Simulation summary

formula & case & functional & remark & result \\
\hline
Si occupying one Zr site in a stack of orthorhombic-phase Hf$_{0.5}$Zr$_{0.5}$O$_{2}$ between (111)-oriented TiN electrodes & 2.1 Å from the electrode's outer plane at interface 1, at a site bonded to 6 O, 6.3×10¹³ per cm² & PBEsol & one site in one model; the defect moves or rebonds away from this site; includes another atom's leaving its site; includes a wider rearrangement of the stack; not checked against measurements & defect formation energy at the Fermi level of the electrode, relative to Si and hcp Zr 0.76 eV \\
oxygen vacancy in TiN(001)/m-HfO$_{2}$(010)/TiN(001) stack with oxygen content raised by 3.7 atoms per nm² & 4.7 Å from the electrode's outer plane at interface 2, in the monoclinic HfO2, at a site bonded to 3 Hf, 9.4×10¹³ per cm² & HSE06 & one site in one model; only metastable here; includes a wider rearrangement of the stack; not checked against measurements & formation energy at the metal gate Fermi level, chemical potential from O$_{2}$ molecules 6.33 eV; scavenging energy to move this site's O into the electrode (negative if favourable), on an inner site of the electrode's N, which is pushed towards the interface or into it 7.35 eV; scavenging energy for moving this site's O into an existing N vacancy in the electrode (negative = favourable) 2.52 eV; energy to move O from this site to the nearer interface (negative if favorable) 4.09 eV \\
H interstitial in a TiN(001)/amorphous ZrO$_{2}$/TiN(001) stack containing 5.2 additional O per nm² & 2.0 Å from the electrode's outer plane at interface 1, 8.6×10¹³ per cm² & LAK & one site in one model; not checked against measurements & formation energy at the metal gate Fermi level, chemical potential from H$_{2}$ molecules 0.20 eV \\
N_O substitution in the W(110)/amorphous HfO$_{2}$/W(110) sandwich containing 6.2 extra O per nm² & 9.4 Å from the electrode's outer plane at interface 1, in the amorphous HfO2, at a site bonded to 4 Hf, 8.8×10¹³ per cm² & HSE06 & one site in one model; includes a wider rearrangement of the stack; not checked against measurements & E$_{form}$ (E$_{F}$ = electrode Fermi level, μ referenced to molecular N$_{2}$ and O$_{2}$) 2.75 eV \\